Calculations on VMo3B4 in Pm with GGA-PBEsol yield an isotropic aggregate VP of 8.369 km/s, a vt (polycrystal) of 4.770 km/s and a Debye temperature from elastic wave velocities of 735.5 K.
With r2SCAN meta-GGA, we obtain for a (10-10)-oriented In5Bi surface in R32 (6.6-Å-thick slab) a mean nearest-neighbor separation of 3.049 Å, a film thickness (nucleus to nucleus) of 5.421 Å and a minimum atomic pair distance r_min of 2.952 Å.
Calculations on a neutral S vacancy (next to 2 Hf and 1 Zr) in Hf3ZrS2Se6 in Cm (36-atom supercell) with HSE06+D3(BJ) yield a computed widest DOS gap near the Fermi level EF of 1.472 eV and a computed E_gap (HOMO-LUMO) of 0.000 eV.
Calculations on a (11-20)-oriented Al4PAsSb2 surface in P3m1 (4.1-Å-thick slab) with optB88-vdW yield a computed VBM–CBM gap of 1.81 eV.